{"compound": "bixbyite diindium trioxide", "space_group": "Ia3̄", "system": "Mo-Al pair (MoIn–AlIn), charge +2, spin 1/2, on the In site with 6 O at a mean 2.18 Å and the In site with 6 O at a mean 2.19 Å, about C1 symmetry, nucleus: In with 6 O at 2.11 to 2.28 Å, 3.38 Å from the atom with the most spin", "method": "r2SCAN on HSE06 geometries", "remark": "the isotropic part lacks core polarization", "isotropic ¹¹⁵In hyperfine coupling a [MHz]": 298, "axial ¹¹⁵In hyperfine coupling b (A∥ = a + 2b) [MHz]": 5.36}
{"compound": "zinc-blende indium monophosphide", "system": "substitutional Ga on the P site (GaP), charge -1, spin 1/2, about C1 symmetry, nucleus: In with 1 Ga at 2.52 Å and 3 P at 2.58 to 2.59 Å, 2.52 Å from the atom with the most spin", "method": "DFT-HSE06", "remark": "the isotropic part lacks core polarization", "isotropic ¹¹⁵In hyperfine coupling a [MHz]": -132, "axial ¹¹⁵In hyperfine coupling b (A∥ = a + 2b) [MHz]": -1.07}